DFT results

crystal, space group, system, method, remark, result
RuAl, Pm-3m, Ar bound to the Al vacancy, PBEsol on rescaled r²SCAN geometries, "not checked against measurements; the small cell strains the interstitial, raising its energy; the lone vacancy reconstructs, with one Ru atom moved from its own site to a site of Al", log₁₀(N_vac/N_host) for a trapped Ar fraction of 0.5 at T = 100 °C -78.1; log₁₀(N_vac/N_host) for a trapped Ar fraction of 0.5 at T = 400 °C -43.2; log₁₀(N_vac/N_host) for a trapped Ar fraction of 0.5 at T = 800 °C -27.0
CHF + Cl⁺ + 2e⁻ channel in the electron ionization of gas-phase CHFCl, -, -, B2GP-PLYP-D3(BJ)//ωB97X-D3(BJ), not checked against measurements, thermochemical reaction threshold ΔE(0 K) 16.38 eV